Calculated properties

Crystal	Space group	Case	Theory	net spin moment [μB per atom]
Br4 Co1 Cr3 S4	-	freestanding sheet	HSE03	0.8
MgMn6SnGe5	P-6m2	-	DFT (LDA)	0.9
tetragonal Co1 Fe2 Pd1 (110)	P4/mmm	thickness t = 3.9 Å	DFT (PBE)	2.0
monoclinic Fe6 Mn1	C2/m	-	DFT (PBEsol)	2.0
ordered Hf$_{0.5}$Ti$_{0.5}$VO$_{4}$	-	freestanding sheet	RPBE	0.2
PdNi4	R-3m	-	DFT (PBE)	0.6
monoclinic Br1 Cl1 H4 Mn1 O2	Cm	-	DFT (PBE)	0.6
beta-Co (110)	-	thickness t = 6.1 Å	DFT (PBE)	1.7
Fe2 Ni3	-	slab model of the (001) surface, roughly 13 Å in thickness, a {110} face of the cubic parent, outermost nickel substituted with platinum	DFT (r2SCAN)	1.6
CoTiO3	R-3	(0001) surface, 9.2 Å film	WC	0.6
bcc Fe (001)	Im-3m	thickness t = 12.5 Å	DFT (PBEsol)	2.3
cubic Cd1 Fe4 Ge1 O8	F-43m	-	DFT (LDA)	1.2
monoclinic Al1 F10 Fe1 Ga1 Mn1	Cm	-	PBE+U	0.6
monoclinic Al4 Fe2 Li1 Ni4 Zn1	Pm	-	DFT (PBEsol)	0.1
orthorhombic Co4 Gd1 Ni1	Cmmm	-	WC	2.1
monoclinic Al1 As1 Cr2 (100)	P2$_{1}$	thickness t = 4.7 Å	DFT (PBEsol)	0.0